According to transition-state theory on rev-vdW-DF2//r2SCAN+rVV10, the etch step (*Si)2(*SiF)Si• + CF4(g) → (*Si)2(*SiF)SiF + CF3(g) (the dangling bond taking F from CF4) on Si(100)-(2×1), with one F on each dimer atom (1.18 nm² cell) (remark: r2SCAN+rVV10 missed its lab check on barriers; its electronic state is in doubt; semilocal DFT tends to lower or remove radicals' barriers) has a log10 r (r in s⁻¹ per free site) from the gas phase at 1 Torr, 25 °C of -10.5, a log10 r (r in s⁻¹ per free site) from the gas phase at 1 Torr, 250 °C of -4.5, a log10 r (r in s⁻¹ per free site) from the gas phase at 1 Torr, 600 °C of -1.1, a log10 of the rate constant (s⁻¹) from the adsorbed state at 25 °C of -2.8 and a log10 of the rate constant (s⁻¹) from the adsorbed state at 250 °C of 4.0.
According to transition-state theory on ωB97M-V//r2SCAN+rVV10, the ligand transfer O* + TiF4 → O-TiF3* + F*, which hands F to a top Si atom (originally bonded to 4 O) on amorphous SiO2 with 1.4 free OH per nm² (1.45 nm² cell) (remark: not checked against measurements; a higher saddle may lie on the way; one patch of a glass that a learned potential made; the barrier may be largely the molecule's release from another site; the site is in a strained three-membered ring; the surface is metastable, as it has a lower form) has a log10 r (r in s⁻¹ per free site) from the gas phase at 1 Torr, 150 °C of 2.5, a log10 r (r in s⁻¹ per free site) from the gas phase at 1 Torr, 250 °C of 2.1, a log10 r (r in s⁻¹ per free site) from the gas phase at 1 Torr, 350 °C of 1.9, a log10 of the rate constant (s⁻¹) from the adsorbed state at 150 °C of 3.4, a log10 of the rate constant (s⁻¹) from the adsorbed state at 250 °C of 5.0 and a log10 of the rate constant (s⁻¹) from the adsorbed state at 350 °C of 6.1.
According to transition-state theory on r2SCAN+rVV10, the reaction SiH2Cl2(g) → SiH2Cl* + Cl* (dissociative adsorption; SiH2Cl goes to the Ge atom and Cl to the Si atom) at the two atoms of one dimer (bare Ge and bare Si) on otherwise H-terminated Ge(001)-(2×1) (slab model with a 2.56 nm² lateral cell) (remark: this method missed its lab check on barriers; a barrierless path may exist) has a log10 r (r in s⁻¹ per free site), from the gas phase at 1 Torr and 300 °C of 2.8, a log10 r (r in s⁻¹ per free site), from the gas phase at 1 Torr and 400 °C of 2.5, a log10 r (r in s⁻¹ per free site), from the gas phase at 1 Torr and 500 °C of 2.4, a log10 of the rate constant in s⁻¹ from the adsorbed state at 300 °C of 10.8, a log10 of the rate constant in s⁻¹ from the adsorbed state at 400 °C of 10.9 and a log10 of the rate constant in s⁻¹ from the adsorbed state at 500 °C of 11.0.
According to transition-state theory on r2SCAN+rVV10, the etch step (*Ge)(*GeH)2GeH + HCl(g) → (*Ge)(*GeH)GeHCl + *GeH2 (HCl breaking the Ge-Ge chain bond) on H-terminated Ge(110) (one H per surface Ge atom) (simulation box with 1.36 nm² in-plane area) (remark: this method missed its lab check on barriers) has a log₁₀ of the barrier-crossing rate (s⁻¹ per free site) from the gas phase at 25 °C and 1 Torr of -26.0, a log₁₀ of the barrier-crossing rate (s⁻¹ per free site) from the gas phase at 250 °C and 1 Torr of -13.3, a log₁₀ of the barrier-crossing rate (s⁻¹ per free site) from the gas phase at 600 °C and 1 Torr of -6.4 and a log10 of the rate constant in s⁻¹ for reaction from the adsorbed state at 25 °C of -19.2.